Computed values

When C12H16HgN2S8 [C2/m, No. 12] is calculated with CAM-B3LYP+SOC, the theoretical band gap is 5.14 eV. We ran r2SCAN meta-GGA on Y4InGaN2 [P-6m2] and found that its lattice constant a is 3.532 Å, its lattice constant c is 15.18 Å, its density is 5.752 g/cm³ and its mean distance to the nearest neighbour is 2.623 Å. We ran EAM (force field) on Pt3Ni5 [P4/mmm, No. 123] and found that its bulk modulus is 195 GPa. When C12H10I2CdN2O4 [P-1, No. 2] is calculated with rVV10 (remark: without LO-TO splitting), the highest zone-center phonon frequency is 3124 cm⁻¹.